Q: What does HSE06 give for a substitutional Ga impurity at the Ge site (Ga_Ge) in triclinic K₃H₂GeNO₃ (P-1, no. 2) (1 in 4)?
A: The theoretical widest gap near the Fermi level is 2.546 eV, the theoretical gap between filled and empty levels is 2.141 eV, the net spin moment of the cell is 1 μB and the largest spin moment on one atom is 0.476 μB.

Task: estimate the HSE06 result for a substitutional Al impurity at the Zn site (Al_Zn) in orthorhombic CdHgZn₂Te₄ (Pmm2, no. 25) (1 in 8).
Answer: theoretical widest gap near the Fermi level 1.181 eV and theoretical gap between filled and empty levels 0.000 eV

Q: What does r2SCAN give for a neutral Ca-site vacancy (V_Ca) in johachidolite CaAlB₃O₇ (48-atom cell)?
A: The theoretical widest gap near the Fermi level is 6.162 eV and the theoretical gap between filled and empty levels is 0.000 eV.

Task: estimate the HSE06 result for a substitutional Sb impurity at the Te site (Sb_Te) (next to 1 Ga and 2 In) in a sheet of In₂Ga₄Te₃S₃ (16.7% Sb).
Answer: theoretical widest gap near the Fermi level 1.271 eV and theoretical gap between filled and empty levels 0.000 eV

Q: What does r²SCAN+D3(BJ) give for hexagonal Sr₂H₃NO₆ (P-62m, no. 189)?
A: The theoretical widest gap near the Fermi level is 3.338 eV and the theoretical gap between filled and empty levels is 3.338 eV.

Task: estimate the PBEsol result for RbYO2 (R-3m).
Answer: theoretical widest gap near the Fermi level 3.573 eV and theoretical gap between filled and empty levels 3.573 eV

Task: estimate the r²SCAN50 result for rhombohedral ordered Cs₁.₅Li₁.₅As (R-3m, no. 166).
Answer: theoretical widest gap near the Fermi level 4.016 eV and theoretical gap between filled and empty levels 4.016 eV

Task: estimate the PBE0-1/3 result for a neutral Se-site vacancy (V_Se) (site 1 of 3) in monoclinic HfPt₄S₄Se₆ (C2/m, no. 12) (30-atom cell).
Answer: theoretical widest gap near the Fermi level 1.330 eV and theoretical gap between filled and empty levels 1.330 eV